Simulation summary

Task: estimate the r²SCAN result for a nearest-neighbor Sc_{Hf}–Hᵢ pair in ordered Hf₀.₅Zr₀.₅O₂ (space group No. 7) (polar orthorhombic phase, Hf and Zr in alternate (001) planes, charge 0, C1 symmetry, local vibrational mode: the highest of 3, mainly a stretch of O-H).
Answer: wave number within the harmonic approximation 3618 cm^-1, wavenumber ν̃ in the harmonic approximation for ²H on the defect's H site 2630 cm^-1 and harmonic frequency ω with an O atom 0.97 Å away from the defect's H labeled as ¹⁸O instead of ¹⁶O 3607 cm^-1

Task: estimate the r²SCAN result for an O atom (bonded to 1 Ga and 3 Zn; 3.02 Å from the defect) at an O vacancy (charge +2; the missing O was bonded to 1 In, 2 Ga and 1 Zn; nearest metals Ga at 2.1 Å, Ga at 2.2 Å, In at 2.7 Å, Ga at 3.0 Å and Zn at 3.1 Å) in amorphous In-Ga-Zn oxide (In:Ga:Zn = 2:1:1) (remark: not checked against measurements; a learned potential made the glass; includes a lasting rearrangement of the glass; without the cell's charged background, about 0.2 eV higher per unit of positive charge; with the core hole its sign may differ).
Answer: initial-state O 1s core-level binding energy shift relative to the O average in the defect-free film 0.62 eV and initial-state contribution to the O 1s binding energy shift, referenced to the same atom with no defect present 0.13 eV

Task: estimate the LAK on r2SCAN geometries result for an O atom (bonded to 2 In and 2 Zn at 1.96 to 2.21 Å) in low-density amorphous structure of InGaZnO₄ at 5.24 grams per cubic centimetre (defect-free, quenched sample 2) (remark: such values missed their lab check; a learned potential made the glass).
Answer: nuclear quadrupole coupling constant C_Q of ¹⁷O -1.63 MHz

Task: estimate the HSE06 ΔSCF result for an O atom (bonded to 2 Si at 1.61 to 1.62 Å with an angle of 170°; 2.3 Å from the defect's centre; 2.1 Å into the amorphous SiO2 from the interface) at an O vacancy (charge 0; 0.2 Å into the amorphous SiO2 from the interface) in a stack of SiO₂/Si(001) (model 2) (remark: atoms' shifts narrowly missed their lab check; one small model of the interface).
Answer: O 1s core-electron binding energy shift (ΔCEBE), zeroed at the interior average of the amorphous SiO₂ film without the defect -0.48 eV

Task: estimate the transition-state theory on HSE06-D3(BJ)//r2SCAN+rVV10 result for the reaction O-H* + AlMe3 → O-AlMe2* + CH4 (AlMe3 = trimethylaluminium) at a full inhibitor layer of (dimethylamino)trimethylsilane (bound by SiMe3(NMe2) + H* → SiC3H9* + C2H7N; 2.8 per nm²) on amorphous SiO₂ surface bearing 4.1 OH groups per nm² (1.45 nm² cell, gas at 10 Pa) (remark: not checked against measurements; one patch of a glass that a learned potential made; the slab has a lower form; with estimated vibrations).
Answer: Arrhenius activation energy at 250 °C, relative to the adsorbed state 1.14 eV, log10 k_fwd (k_fwd in s⁻¹, adsorbed reactant) at 250 °C -2.7, log10 k_r (reverse reaction, k_r in s⁻¹) at 250 °C -11.3 and log10 of the reaction probability per surface collision at 250 °C -13.7

Q: What does RPBE give for Pt (space group Fm-3m) (in shear on (110) along [001], other stresses relaxed) (remark: sensitive to the electronic smearing)?
A: The Cauchy shear stress at 1.4% shear strain is 0.73 GPa and the Cauchy shear stress at 3.5% shear strain is 1.80 GPa.

Task: estimate the B3LYP-D4/C-PCM with no outer waters result for [ScF₅(H₂O)]2- in aqueous media (octahedral, singlet).
Answer: O–H distance for the bond involving the most positive hydrogen atom 0.970 angstrom, ZPE 83.4 kJ mol⁻¹ and ligancy of Sc 6

Q: What does detailed balance with unit sticking on r2SCAN+rVV10//rev-vdW-DF2 give for Zn(iPr-amd)(C2H5) adsorbed on Co(0001) (iPr-amd: N,N'-diisopropylacetamidinate) (remark: the same calculation in rev-vdW-DF2 missed its lab check on binding energies)?
A: The base-10 logarithm of the desorption rate constant in s⁻¹ at 200 °C is -7.1, the base-10 logarithm of the desorption rate constant in s⁻¹ at 300 °C is -2.3 and the base-10 logarithm of the desorption rate constant in s⁻¹ at 400 °C is 1.1.

Q: What does HSE06 on r2SCAN geometries give for an O atom (bonded to 4 Zn; 3.17 Å from the defect) at an O vacancy holding two H (charge +2; as one H on metal and a hydroxyl; the missing O was bonded to 2 Ga and 1 Zn; nearest metals Ga at 1.8 Å, Zn at 1.9 Å, Ga at 2.0 Å, Ga at 3.2 Å and Ga at 3.4 Å) in a-InGaZnO (In:Ga:Zn = 1:1:4) (remark: such values missed their lab check; a learned potential made the glass)?
A: The nuclear quadrupole coupling constant C_Q of ¹⁷O is -2.72 MHz.

Task: estimate the RPBE//rev-vdW-DF2 result for CH₃O/Mo₅Si₃(110) adlayer system with Si termination (1.01 nm² cell) (remark: not checked against measurements; the surface itself rearranges; may be far too high, as forms that rebuild the surface were set aside).
Answer: adlayer formation energy per adsorbate at 12.9 nm⁻², from CH₄(g), H₂O(g) and H₂(g) 1.99 eV

Task: estimate the r2SCAN+rVV10 + harmonic transition-state theory on rescaled r2SCAN geometries and vibrations result for interstitial O (Oᵢ) diffusion in Al (space group No. 225) (under 1 bar of O2, as if the solution stayed dilute and no compound formed) (remark: the same calculation in r2SCAN missed its lab check on diffusivities; beyond the dilute limit, so only a formal value).
Answer: log10 permeability in atoms/(m·s) at 100 °C 50.2, log10 permeability in atoms/(m·s) at 400 °C 36.1 and log10 permeability in atoms/(m·s) at 800 °C 29.6

Task: estimate the ωB97M-V//ωB97X-D3(BJ) result for the gas-phase ion-pair formation e⁻ + GaEt → Ga⁺ + C2H5⁻ + e⁻ (remark: not checked against measurements).
Answer: thermochemical reaction threshold ΔE(0 K) 8.55 eV